Computed values

According to DFT-HSE06, a Si_3≡C• defect near the interface of SiO₂ on the polar faces of 4H-SiC (0.8 Å into the 4H-SiC from interface 2, the C face, (000-1), of 4H-SiC against SiO2, total charge 0, reaction: C• + H2 → C-H + H) (remark: one path at one site in one model; the products have a lower arrangement; this method missed its lab check) has a reverse barrier of 0.15 eV and an energy change of the reaction (products minus reactants) of 0.00 eV.
At the HISS level, an O vacancy near the interface of amorphous HfO2 on amorphous InGaZnO4 (5.7 Å into the amorphous HfO2 from interface 1, total charge +2, reaction: H in the O vacancy + H on a nearby anion → the vacancy + H2) (remark: one path at one site in one model; the products have a lower arrangement; not checked against measurements) shows a reverse barrier of 0.29 eV.
According to r²SCAN+rVV10, the etch step (*O)HfF3 + HF(g) + H2O(g) → *OH + HfF4(g) + H2O(g) (HF breaking the last Hf-O back bond, with H2O as the proton's relay; once the site has reacted with 2 HF; Hf in place of the reacting Si atom; the site also has a dative bond to *OH) on α-cristobalite SiO₂(101) surface with 4.9 single silanols/nm² (lateral cell size: 1.63 nm²) (remark: this method missed its lab check on barriers; a barrierless path may exist; a higher saddle may lie on the way; the reference surface relaxed to a lower form; the saddle covers only a later part of the step; the saddle covers only part of the step) has an energy barrier for the reverse reaction, starting from an intermediate of 0.39 eV.
At the HSE06-D3(BJ)//r²SCAN+rVV10 with a CCSD(T) cluster correction level, the etch step (*N)2(*NH)SiF + HCl(g) + NH3(g) → (*N)2SiClF···*NH2 + NH3(g) (HCl adding across the Si-N back bond (to *NH), with NH3 as the proton's relay) on β-Si3N4(0001) with 6.0 NH2 and 6.0 NH per nm² (1.50 nm² cell) (remark: r2SCAN+rVV10 missed its lab check on barriers; a higher saddle may lie on the way; the saddle covers only a later part of the step; the saddle covers only part of the step) shows an energy barrier for the reverse reaction, starting from an intermediate of 1.97 eV.
According to DFT-HSE06, V_O near the a-Al₂O₃/a-InGa₃Zn₂O₈ interface (1.3 Å into the amorphous Al2O3 from interface 2, total charge +2, reaction: H in the O vacancy + H on a nearby anion → the vacancy + H2) (remark: one path at one site in one model; not checked against measurements) has a reverse barrier of 0.43 eV.
At the r²SCAN+rVV10 level, the reaction GeH3* + H* → GeH2* + H2(g) (elimination from an adsorbed fragment; the group's H leaves with the other site's H) at the two atoms of one dimer (Ge-GeH3 and Ge-H) on 2×1-reconstructed Ge(001), otherwise H-terminated (2.56 nm² simulation cell) (remark: not checked against measurements; a lower path may exist; may be too high, as the path was followed without spin; the path's product lies well above the lowest) shows an activation energy of the reverse reaction starting from the adsorbed products of 0.40 eV.
According to RPBE, AsGaIn≡As• near Al₂O₃ on As-terminated In₀.₅Ga₀.₅As(001) (1.4 Å into the In0.5Ga0.5As from interface 2, the lower As-terminated (001) face of In0.5Ga0.5As against Al2O3, total charge 0, reaction: As-H → bare As + H in a nearby bond) (remark: one path at one site in one model; the bonds that change differ from those named; not checked against measurements) has a reverse barrier of 1.23 eV.
At the DFT-r2SCAN level, an unsaturated bond on a Ga atom bonded to three N atoms, close to the interface of Si₃N₄ on the polar faces of Al₀.₂₅Ga₀.₇₅N (0.6 Å into the Al0.25Ga0.75N from interface 1, the metal face, (0001), of Al0.25Ga0.75N against Si3N4, total charge 0, reaction: Ga-H + HF → Ga-F + H2) (remark: one path at one site in one model; the bonds that change differ from those named; a doubtful saddle; no saddle lies above both ends; not checked against measurements) shows a reverse barrier of 2.52 eV.
At the HSE06-D3(BJ)//r²SCAN+rVV10 level, the etch step Cl(g) → Cl (on the site's own Si), with the surface's Si-Si (the named bond) parted (the first reaction of Cl• near the Si-Si back bond of (*Si)2SiCl2; once the site has reacted with 1 HCl) on Si(111) with one H on each top Si atom (in-plane supercell area: 1.15 nm2) (remark: this method missed its lab check on barriers; a barrierless path may exist; another bond may react more easily; its electronic state is in doubt; semilocal DFT tends to lower or remove radicals' barriers; the etchant has already bound at the start; the path was followed in a higher electronic state; the saddle covers only part of the step; the saddle may be that of another motion) shows a reverse barrier of 0.87 eV.
At the DFT-HSE06 level, an O vacancy near the interface of amorphous HfO2 on amorphous InGaZn4O7 (6.7 Å into the amorphous InGaZn4O7 from interface 1, total charge +1, reaction: H in the O vacancy → the vacancy + H on a nearby anion) (remark: one path at one site in one model; the products have a lower arrangement; not checked against measurements) shows a reverse barrier of 0.57 eV and an energy change of the reaction (products minus reactants) of 0.46 eV.
According to DFT-r2SCAN, a regular Al-O bond near the interface of amorphous Al2O3 on β-Ga2O3(-201) (1.7 Å into the amorphous Al2O3 from interface 1, total charge 0, reaction: among the atoms of Al-O + H2, a step that breaks Al-O and forms Al-H) (remark: one path at one site in one model; a more direct path may be much lower; an end point may not be fully relaxed; not checked against measurements) has a reverse barrier of 0.39 eV.
According to DFT-r2SCAN, host O atom near the interface of a-SiO₂ on a-InGaZnO₄ (4.3 Å into the amorphous InGaZnO4 from interface 2, total charge +1, reaction: O-H → H on another O, sought towards the channel's middle) (remark: one path at one site in one model; the products have a lower arrangement; not checked against measurements) has a reverse barrier of 0.54 eV and an energy change of the reaction (products minus reactants) of -0.15 eV.
According to DFT-r2SCAN, host O atom near the interface of a-Al₂O₃ on a-InGaZnO₄ (0.7 Å into the amorphous InGaZnO4 from interface 2, total charge +1, reaction: O-H → H on another O, sought towards the channel's middle) (remark: one path at one site in one model; the products have a lower arrangement; not checked against measurements) has a reverse barrier of 0.10 eV and an energy change of the reaction (products minus reactants) of 0.15 eV.
According to LC-ωPBE, a Si dangling bond (backed by two Si and one O) near the interface of HfO2/SiO2 on Si(001) (0.6 Å into the Si from interface 1, the upper (001) face of Si against SiO2, total charge 0, reaction: Si• + HF → Si-F + H) (remark: one path at one site in one model; the released atom ends up bonded, not free; not checked against measurements) has a reverse barrier of 1.96 eV.
According to RPBE, an O vacancy near the interface of Si4O5N2 on Si(001) (4.7 Å into the amorphous Si4O5N2 from interface 1, total charge 0, reaction: among the atoms of Si-Si + a free H atom, a step that forms Si-H) (remark: one path at one site in one model; a more direct path may be much lower; a doubtful saddle; no saddle lies above both ends; more than one step, with one saddle converged; not checked against measurements) has a reverse barrier of 2.72 eV.
At the RPBE//r²SCAN+rVV10 level, the etch step *WBr + *Br → WBr2(g) (the W is an adatom, and takes Br from the terrace) on W(110) with 3.5 Br/nm² on the terrace (in-plane supercell area: 1.13 nm2) (remark: not checked against measurements; a higher saddle may lie on the way) shows an E_a,rev (from the adsorbed products) of 0.60 eV.
At the HISS level, a Si DB backed by three Si atoms near the Si(001)/SiO₂ interface (0.7 Å into the Si from interface 2, total charge +1, reaction: Si-H + H on an anion → bare Si + H2) (remark: one path at one site in one model; an end point may not be fully relaxed; the same calculation in HSE06 missed its lab check) shows a reverse barrier of 0.33 eV.
According to DFT-HSE06, normal Si-O bond near the interface of a-HfO₂ on a-SiO₂ (1.3 Å into the amorphous SiO2 from interface 1, total charge 0, reaction: Si-O + HF → Si-F + H-O) (remark: one path at one site in one model; an end point may not be fully relaxed; more than one step, with one saddle converged; not checked against measurements) has a reverse barrier of 0.12 eV.
According to RPBE, a Si dangling bond (backed by one Ge, one O and one Si) near the interface of HfO₂/SiO₂ on Si₀.₇₅Ge₀.₂₅(001) strained to Si (0.6 Å into the Si0.75Ge0.25 from interface 1, the upper (001) face of Si0.75Ge0.25 against SiO2, total charge 0, reaction: Si-H + NH3 → Si-NH2 + H2) (remark: one path at one site in one model; an end point may not be fully relaxed; the products have a lower arrangement; not checked against measurements) has a reverse barrier of 0.94 eV and an energy change of the reaction (products minus reactants) of 2.80 eV.
According to DFT-HSE06, a Si dangling bond (backed by two N and one O) near the interface of Si2N2O on Si(001) (3.5 Å into the amorphous Si2N2O from interface 1, total charge 0, reaction: Si-H + HF → Si-F + H2) (remark: one path at one site in one model; the products have a lower arrangement; not checked against measurements) has a reverse barrier of 1.88 eV and an energy change of the reaction (products minus reactants) of -0.38 eV.
At the r²SCAN+rVV10 level, the etch step *TiCl2 + *O + HF(g) + H2O(g) → *TiCl2-F + *O-H + H2O(g) (HF splitting its H-F bond over TiCl2 and O, with H2O as the proton's relay) on chlorinated rutile TiO2(110), with 2.6 terminal Cl and 2.6 bridging Cl per nm² (at a site where one Ti atom starts bonded to O at 1.83, O at 1.84, O at 1.96, O at 2.01, Cl at 2.47, Cl at 2.50 Å, 1.15 nm² cell) (remark: not checked against measurements; a barrierless path may exist; a higher saddle may lie on the way; includes the strain of a crowded layer; other bonds change too; sensitive to the slab's thickness; the barrier may be largely the molecule's release from another site; the product isn't quite the equation's; the saddle covers only a later part of the step; the saddle covers only part of the step) shows an E_a,rev (from the adsorbed products) of 0.23 eV.
According to DFT-r2SCAN, V_O near the a-ZrO₂/a-SiO₂ interface (0.3 Å into the amorphous ZrO2 from interface 1, total charge +2, reaction: H in the O vacancy + H on a nearby anion → the vacancy + H2) (remark: one path at one site in one model; not checked against measurements) has a reverse barrier of 1.63 eV.
According to HSE06-D3(BJ)//r²SCAN+rVV10 with a ωB97M-V cluster correction, the etch step (*Si)Si(OH)3 + H2O(g) → *SiH + Si(OH)4(g) (H2O breaking the last Si-Si back bond; once the site has reacted with 2 H2O) on (2×1)-reconstructed Si₀.₅Ge₀.₅(100) surface with each dimer atom terminated by one hydrogen atom (before its 2.36 Å bond breaks, the reacting Si has bonded neighbors O at 1.63, 1.64, 1.65 Å and Si at 2.36 Å, simulation cell area 1.22 nm²) (remark: r2SCAN+rVV10 missed its lab check on barriers; may include the relief of strain in an etched pit; one random arrangement of the alloy) has a reverse barrier height measured from the adsorbed product state of 2.68 eV.
According to DFT-r2SCAN, an O vacancy in the interfacial region between an amorphous Al₂O₃ film and the ZnO(11-20) substrate (5.3 Å into the amorphous Al2O3 from interface 1, total charge +1, reaction: H in the O vacancy → the vacancy + H on a nearby anion) (remark: one path at one site in one model; the products have a lower arrangement; not checked against measurements) has a reverse barrier of 1.15 eV and an energy change of the reaction (products minus reactants) of 1.89 eV.
According to HSE06-D3(BJ)//r²SCAN+rVV10, the etch step *Al + *NH2 + HF(g) → *Al-F + NH3(g) (HF turning NH2 into NH3) on slab of AlN(10-10) with one NH₂ adsorbed at each top-layer Al site and one H at each top-layer N site (lateral cell size: 0.93 nm²) (remark: not checked against measurements; a higher saddle may lie on the way; the saddle covers only a later part of the step; the saddle covers only part of the step) has a reverse barrier height measured from the adsorbed product state of 1.29 eV.
According to LC-ωPBE, the •GeO_3 dangling-bond defect in the near-interface region of a nitrided GeO₂/Ge(001) stack (5.1 Å into the amorphous GeO2 from interface 1, total charge 0, reaction: Ge• + H2 → Ge-H + H) (remark: one path at one site in one model; the end was held apart, and is no minimum; a doubtful saddle; no saddle lies above both ends; not checked against measurements) has a reverse barrier of 0.00 eV.
According to HSE06-D3(BJ)//r²SCAN+rVV10, the reaction O-GaMe2* + O → O-GaMe(CH2)* + OH (hydrogen abstraction by a radical; following O-H* + GaMe3 → O-GaMe2* + CH4; the grafted Ga is bonded to one O and one OH of the surface) on OH-terminated β-Ga₂O₃(010) with 5.8 terminal OH/nm² plus 5.8 bridging OH/nm² (1.37 nm² simulation cell) (remark: not checked against measurements; a spin crossing wasn't calculated; its electronic state is in doubt) has an activation energy of the reverse reaction starting from the adsorbed products of 0.67 eV and an energetic span of the reaction path, desorption included (largest rise from any state to a later one) of 0.48 eV.
At the DFT-r2SCAN level, a gallium dangling bond back-bonded to three nitrogen atoms near the interface of HfO₂ with the (0001) surface of GaN (0.7 Å into the GaN from interface 1, the Ga face, (0001), of GaN against HfO2, total charge 0, reaction: Ga• + H2 → Ga-H + H) (remark: one path at one site in one model; the end was held apart, and is no minimum; the released atom ends up bonded, not free; a doubtful saddle; no saddle lies above both ends; not checked against measurements) shows a reverse barrier of 0.00 eV.
According to DFT-HSE06, a Ge dangling bond (backed by two Si and one Ge) near the interface of SiO2 on relaxed Si0.75Ge0.25(001) (1.4 Å into the Si0.75Ge0.25 from interface 1, total charge 0, reaction: Ge• + H2 → Ge-H + H) (remark: one path at one site in one model; the released atom ends up bonded, not free; an end point may not be fully relaxed; this method missed its lab check) has a reverse barrier of 0.91 eV.
According to HISS, normal Al-O bond near the interface of a-Al₂O₃ on a-InGaZn₄O₇ (2.9 Å into the amorphous Al2O3 from interface 1, total charge 0, reaction: Al-O + H2 → Al-H + H-O) (remark: one path at one site in one model; not checked against measurements) has a reverse barrier of 0.18 eV.
According to DFT-r2SCAN, host O atom near the interface of a-HfO₂ on a-InGa₃Zn₂O₈ (0.9 Å into the amorphous HfO2 from interface 2, total charge +1, reaction: O-H → H on another O, sought towards the channel's middle) (remark: one path at one site in one model; not checked against measurements) has a reverse barrier of 0.67 eV.
According to DFT-HSE06, an O vacancy near an interface of the Hf₀.₅Zr₀.₅O₂/SiO₂/Si(001) stack (0.1 Å into the amorphous Hf0.5Zr0.5O2 from interface 2, the first interface of SiO2 with Hf0.5Zr0.5O2, total charge +1, reaction: H in the O vacancy → the vacancy + H on a nearby anion) (remark: one path at one site in one model; the products have a lower arrangement; not checked against measurements) has a reverse barrier of 0.52 eV and an energy change of the reaction (products minus reactants) of 1.29 eV.